DFT results

At the r2SCAN with a full core hole level, an O atom (neighbours In at 2.13 Å (which has 5 O), In at 2.16 Å (5 O), In at 2.23 Å (6 O), In at 2.27 Å (6 O); 2.84 Å from the defect) at an O vacancy (charge 0; the missing O was bonded to 1 In, 1 Ga and 1 Zn; nearest metals Ga at 1.7 Å, Zn at 1.7 Å, In at 2.2 Å, In at 3.0 Å and Zn at 3.3 Å) in amorphous oxide with a metal composition of In:Ga:Zn = 2:1:3 (broadened by 1 eV, energy scale aligned to the experimental peak of ZnO) (remark: not checked against measurements; a learned potential made the glass) shows a cross section at the 1st of 2 maxima in the O K-edge NEXAFS spectrum of 0.87 Mb and an O K-edge XANES peak height (absolute cross section, 2nd of 2 peaks) of 1.05 Mb. At the transition-state theory with Eckart tunneling on ωB97M-V//ωB97X-D3(BJ) level, the gas-phase protolysis SiH(N(CH3)2)3 + PH3 → CH3N(CH3)SiH(PH2)N(CH3)CH3 + HN(CH3)2 (remark: this method missed its lab check on rates) shows a decadic logarithm of the fraction of reactive collisions in the infinite-pressure limit at 100 °C of -24.9, a decadic logarithm of the fraction of reactive collisions in the infinite-pressure limit at 200 °C of -20.6, a decadic logarithm of the fraction of reactive collisions in the infinite-pressure limit at 300 °C of -17.8 and a decadic logarithm of the fraction of reactive collisions in the infinite-pressure limit at 400 °C of -15.8. According to r2SCAN molecular dynamics, the recoil ejection of F from the surface of initially bare Mo(100), then modified (added F: 7.6 per nm²) (kick along the outward normal to the F atom, which has 2 F-Mo bonds to the surface and lies 0.01 Å below the highest atom, 0.79 nm² cell at 0 K, one trajectory after a recoil of 6.058 eV) (remark: the fragment may still share charge with the slab where its flight was stopped) has an E⊥(F) at t = 7.08 fs of 5.01 eV, an E⊥(F) at t = 15.23 fs of 3.46 eV, an E⊥(F) at t = 23.38 fs of 2.43 eV and an E⊥(F) at t = 35.24 fs of 1.56 eV. At the r²SCAN level, NiAl3 (space group Pnma) (cementite-type structure, axes c < a < b, in shear on (010) along [100], other stresses relaxed) shows a minimum acoustic wave modulus ρv_min² (21% shear strain) of 1.9 GPa. According to harmonic transition-state theory on optB88-vdW//rev-vdW-DF2, RhCl(CO)2* → Rh(CO)2* + Cl* on Si-terminated RhSi(011) (MnP type, b < a < c) with 20.2 Rh nm⁻² preadsorbed (1.58 nm² surface supercell) (remark: the same calculation in rev-vdW-DF2 missed its lab check on clean surfaces' barriers; the surface itself rearranges; an adsorbed state may be short-lived; it may split as it lands; may be too fast, as any rise to the separated fragments isn't counted) has a log10 k_fwd (s⁻¹) at 200 °C of 10.7, a log10 k_fwd (s⁻¹) at 300 °C of 10.8 and a log10 k_fwd (s⁻¹) at 400 °C of 11.0. At the DD-PBE0 on HSE06 geometries level, the C_O-La_Hf associate in baddeleyite-type hafnia (charge +2, spin 1/2, on the O site with 3 Hf at a mean 2.08 Å, about C1 symmetry, nucleus: La with 7 O at 2.23 to 2.90 Å, part of the defect, 3.22 Å from the atom with the most spin) shows a net spin within the atom's Voronoi cell of 0.012 electrons. At the HSE06 ΔSCF on r2SCAN geometries level, P on N's site next to a vacancy of Ga in wurtzite GaN (space group P63mc) (charge -3, atom: N with 3 Ga at 1.84 to 1.85 Å, 2.2 Å from the defect) (remark: such values missed their lab check) shows a N 1s core-level shift (CLS) referenced to the ideal bulk crystal of -2.65 eV. At the PBEsol at r2SCAN's lattice level, the N_O-N_O associate in rutile germania (charge -1, C1 symmetry, local vibrational mode: the 2nd highest of 2, mainly a stretch of Ge-N) (remark: its lab check passed, but had no case like this; may lie within the host's longitudinal optical band) shows a harmonic vibrational frequency of 894 cm^-1. According to optB86b-vdW on r2SCAN geometries, vacancy-mediated migration of iron in hafnium nitride (HfN) (space group Fm-3m, No. 225) (replacing nitrogen, with a nitrogen-site vacancy as its partner) (remark: not checked against measurements) has a solute–vacancy binding energy (positive = attractive) of 0.07 eV. At the r2SCAN+rVV10 level, antipolar orthorhombic (Pbca) HfO2 with La on 6.25% of the cation sites and V on 6.25% of the cation sites (stress-free, one quasi-random Hf28La2V2O64 cell) (remark: not checked against measurements) shows a shortest lattice parameter of the pseudocubic cell of 5.017 Å, an intermediate pseudocubic lattice constant of 5.074 Å and a length of the longest pseudocubic cell edge of 5.231 Å. At the r²SCAN level, R3m InGaZnO4 with 11.1% of the Ga atoms replaced by P (1.4×10²¹ cm⁻³) (layered Ga/Zn ordering, periodically repeated neutral impurities of Cs symmetry, r2SCAN lattice of the pure host crystal, spin-orbit coupling not included) (remark: the same calculation in HSE06 missed its lab check; another form is close in energy, and other methods may prefer it) shows a calculated shift in bandgap energy from the undoped to the doped crystal (host-like band edges) of -0.084 eV. At the r2SCAN with half a core hole level, an O atom (neighbours Zn at 1.88 Å (which has 4 O), Zn at 1.99 Å (5 O), Zn at 2.03 Å (5 O), Zn at 2.13 Å (5 O)) in amorphous InZnO_x (In/Zn = 1/5) (defect-free, melt-quenched sample 4, broadened by 1 eV, energy scale aligned to the experimental peak of ZnO) (remark: not checked against measurements; a learned potential made the glass) shows a cross section at the 1st of 3 maxima in the O K-edge NEXAFS spectrum of 1.01 Mb, an O K-edge XANES peak height (absolute cross section, 2nd of 3 peaks) of 0.82 Mb and a σ_peak (O K-edge XAS, peak 3 of 3) of 0.83 Mb.